With DFT-LDA, we obtain for wurtzite AlN with 8.33% La on the cation sublattice ((0001) thin film under +3% biaxial strain, one quasirandom Al44La4N48 supercell) (remark: not checked against measurements) an a of 3.256 Å and a c-axis length of 4.925 Å.
Calculations on rutile TiO2 with 2 Ga for Ti and 1 O vacancy in 8 formula units (lowest arrangement found, (110) film at +2% biaxial strain, space group P1, the ideal rutile cell's axes a ≤ b) with DFT-LDA (remark: not checked against measurements; for one orientation of the dopants) yield a lattice constant a of 4.561 Å, a lattice parameter b of 4.568 Å, a cell length c of 3.005 Å, a V_f.u. of 31.30 Å3 and a largest departure of a unit-cell angle from 90° of 0.2 °.
Calculations on wurtzite ZnO with Sr on 8.33% of the cation sites (stress-free, one quasi-random Zn44Sr4O48 cell) with r²SCAN+rVV10 (remark: not checked against measurements) yield an a of 3.286 Å and a c-axis length of 5.242 Å.
With GGA-PBEsol, we obtain for rock salt GaN with Ca on 4.17% of the cation sites and Zr on 4.17% of the cation sites (stress-free, one quasi-random Ga44Ca2Zr2N48 cell) (remark: not checked against measurements) an a of 4.270 Å.
With r²SCAN+rVV10, we obtain for Ge-substituted rutile TiO2 (1 Ge_Ti per 8-f.u. cell) ((110) film coherently strained to RuO2, space group Cm, axes of the ideal rutile cell with a ≤ b) (remark: not checked against measurements; for one orientation of the dopants) a lattice constant a of 4.480 Å, a lattice parameter b of 4.480 Å, a cell length c of 3.106 Å, a V_f.u. of 31.17 Å3 and a largest departure of a unit-cell angle from 90° of 0.5 °.
Calculations on Ge-substituted GaN in the rocksalt structure (cation-site occupancy: 12.5% Ge, 4.17% compensating vacancies) (unstressed, disorder represented by a single Ga40Ge6N48 quasirandom cell) with DFT-LDA (remark: not checked against measurements) yield an a of 4.186 Å.
Calculations on cubic rocksalt (B1) Ga0.75Sc0.25N with 8.33% gadolinium substitution on the cation sublattice (unstressed, disorder represented by a single Ga32Sc12Gd4N48 quasirandom cell) with DFT-LDA (remark: not checked against measurements) yield an a of 4.339 Å.
Calculations on layered hexagonal (held flat) GaN with Y on 16.7% of the cation sites (clamped to the wurtzite phase's (0001) plane at -2% biaxial strain, one quasi-random Ga40Y8N48 cell) with r2SCAN meta-GGA (remark: not checked against measurements) yield an a of 3.226 Å and a c-axis length of 5.781 Å.
With GGA-PBEsol, we obtain for wurtzite ZnO with 25% Be on the cation sublattice ((0001) thin film under +1% biaxial strain, one quasirandom Zn36Be12O48 supercell) (remark: not checked against measurements) an a of 3.123 Å and a c-axis length of 4.947 Å.
With GGA-PBEsol, we obtain for Zn-Zr co-doped h-BN-like AlN (16.7% Zn, 16.7% Zr of cation sites), constrained to be planar (unstressed, disorder represented by a single Al32Zn8Zr8N48 quasirandom cell) (remark: not checked against measurements) an a of 3.395 Å and a c-axis length of 4.353 Å.
With GGA-PBEsol, we obtain for the polar Pca2₁ phase of Hf0.5Zr0.5O2 with 6.25 cat.% Si (unstressed, disorder represented by a single Hf15Zr15Si2O64 quasirandom cell) (remark: not checked against measurements) an a of 5.283 Å, a lattice constant b of 5.018 Å and a c-axis length of 5.035 Å.
Calculations on KBi2 in Fd-3m with r2SCAN meta-GGA (remark: without dispersion, so weakly bound layers or chains may lie too far apart) yield a lattice constant a of 9.519 Å. Experimentally, it has a = 9.5 Å (C15 (Cu2Mg type)).